r2SCAN+rVV10 run on Y6GeAs2Te3 (C2/m) finished: occupied Te 5p band center relative to the Fermi level = -4.06 eV
r2SCAN run on CuGa2S4 (P-42m) finished: occupied S 3p band center relative to the Fermi level = -2.86 eV